Calculated properties

Task: estimate the r2SCAN result for a neutral missing Pd atom (site 2 of 5) in Pd₁₂Ti₃Zr (P4/mmm) (32-atom simulation cell).
Answer: density of states N(E) averaged over approximately EF ± 0.4 eV 0.777 states/eV per atom

Task: estimate the r2SCAN result for Cu₂Y₃ (Cmmm).
Answer: computed energy gap 0.00 eV

Q: What does r2SCAN+D3(BJ) give for neutral Cu in an interstitial position in W₃TaS₅Se₃ (P3m1) (36-atom simulation cell)?
A: The density of states N(E) averaged over approximately EF ± 0.4 eV is 0.193 states/eV per atom.

Q: What does MACE-MPA-0 (machine-learned potential) give for InCdLiSe₃ (P1)?
A: The bulk modulus B0 is 32 GPa.

Q: What does SevenNet-0+D3(BJ) (machine-learned potential) give for S on the Se site in a sheet of Si₂Se (1 out of 16)?
A: The energy of substitution is -0.36 eV.

Q: What does r2SCAN give for TaHfB₄ (P6/mmm)?
A: The cell volume per atom is 9.5 Å^3/atom.

Task: estimate the HSE12s result for the (110) surface of CaYPt2 (Amm2) (10.0 Å film).
Answer: density of states N(E) averaged over approximately EF ± 0.2 eV 0.412 states/eV per atom

Task: estimate the HSE06 result for Si substituting for Ge in ZnInGeN3 (P21) (1 in 6).
Answer: computed largest gap near EF 2.293 eV and computed electronic gap between occupied and empty levels 2.293 eV

Q: What does PET-OMAD-S (machine-learned potential) give for a neutral N vacancy in InGaNAs (Pmm2) (32-atom cell, from the pure elements)?
A: The defect formation energy is -0.19 eV.

Q: What does PBEsol give for Zn₃Pd (I4/mmm)?
A: The a-axis lattice constant is 3.773 Å, the cell parameter along the c axis is 15.35 Å, the D_calc is 9.197 g/cc, the mean nearest-neighbour (NN) spacing is 2.668 Å and the minimum nearest-neighbour distance is 2.668 Å.

Q: What does PET-MAD-S 1.6 (machine-learned potential) give for Mo on the Nb site in Cu₂Nb (P6/mmm) (1 out of 12)?
A: The energy of substitution is 0.75 eV.

Task: estimate the r2SCAN result for a neutral In antisite on the As site (next to 2 B) in InB₅P₃As₃ (Cm) (36-atom simulation cell).
Answer: maximum atomic displacement in the host lattice 0.272 Å

Q: What does vdW-DF-C09 give for a neutral Sb vacancy (4-fold site) in Ca2Rh4InSb3 (P-4m2) (30-atom cell, from the pure elements) (remark: doubtful: it includes the strain energy of another functional's geometry)?
A: The defect formation energy is 2.66 eV.

Task: estimate the rVV10 result for Sb₂SSeTe (Cm).
Answer: density of states N(E) averaged over approximately EF ± 0.4 eV 0.098 states/eV per atom

Task: estimate the HSE06 result for the (100) facet of SnRbCl₃ (P2₁/m) (thickness t = 10.9 Å).
Answer: specific surface energy 0.09 J/m^2

Task: estimate the LDA result for B on the C site in CdCN₂ (R-3m) (1 out of 16) (remark: doubtful: it includes the strain energy of another functional's geometry).
Answer: energy of substitution -0.22 eV

Q: What does EAM (force field) give for the (010) facet of Mo₃W₂Ta₃ (Immm) (thickness t = 11.2 Å)?
A: The specific surface energy is 2.24 J/m^2.

Q: What does r2SCAN give for a neutral missing La atom in RhIr₃La₂Ge₄ (P-4m2) (30-atom simulation cell)?
A: The average outward displacement of the defect's nearest neighbors is -0.025 Å and the maximum atomic displacement in the host lattice is 0.069 Å.

Task: estimate the HSE06 result for Ag on the Cu site in Cu₄RhCa (F-43m) (1 out of 16).
Answer: density of states N(E) averaged over approximately EF ± 0.4 eV 0.309 states/eV per atom

Q: What does HSE06 give for a neutral Ta antisite on the vanadium site in W₄VTa (P4/mmm) (24-atom supercell, elemental reference states) (remark: doubtful: it includes the strain energy of another functional's geometry)?
A: The defect formation energy is 0.06 eV.

Q: What does PET-MAD-S 1.6 (machine-learned potential) give for Pt₅Rh₄ (I4/mmm)?
A: The formation enthalpy is -0.07 eV per atom.

Task: estimate the PBEsol result for the (110) facet of Nb₂Ta₂Ti (C2/m) (thickness t = 13.0 Å).
Answer: density of states N(E) averaged over approximately EF ± 0.2 eV 1.506 states/eV per atom

Task: estimate the HSEsol result for ZnLaC (C2/m).
Answer: density of states N(E) averaged over approximately EF ± 0.4 eV 0.568 states/eV per atom

Q: What does LDA give for the (110) facet of CuBO₂ (I-42d) (thickness t = 6.1 Å)?
A: The valence band maximum below the vacuum level is 5.42 eV.

Task: estimate the HSE06 result for CoRh₂Cr (I4/mmm).
Answer: net spin moment 1.41 μB per atom

Q: What does PBEsol give for the (11-20) facet of HfLaGe₃ (P6₃/mmc) (thickness t = 9.6 Å)?
A: The specific surface energy is 1.40 J/m^2.

Q: What does HSE06 give for the (100) facet of Al₂CuAgS₄ (I-42m) (thickness t = 10.6 Å)?
A: The conduction band minimum below the vacuum level is 4.87 eV.

Q: What does HSE06 give for the (100) facet of β-Cu₄Ti (thickness t = 8.9 Å)?
A: The computed energy gap is 0.00 eV.

Task: estimate the HSE06 result for Hf₃PdCoSi₄ (Cm).
Answer: density of states N(E) averaged over approximately EF ± 0.4 eV 0.334 states/eV per atom and ΔE_mix vs. C2/m Co₂Hf₃Si₄ and C2/m Pd₂Hf₃Si₄ 17.97 meV/atom

Task: estimate the r2SCAN result for ZnCd₇S₂Se₆ (Pm).
Answer: a-axis lattice constant 7.375 Å, unit-cell parameter b 4.243 Å and cell parameter along the c axis 14.08 Å

Task: estimate the HSE06 result for the (100) facet of Ta₃As (I-4) (thickness t = 12.9 Å) (remark: doubtful: it includes the strain energy of another functional's geometry).
Answer: specific surface energy 2.53 J/m^2

Q: What does HSE06 give for the (100) facet of PoGa₂Se₄ (I4/m) (thickness t = 7.5 Å) (remark: doubtful: it includes the strain energy of another functional's geometry)?
A: The specific surface energy is 0.17 J/m^2.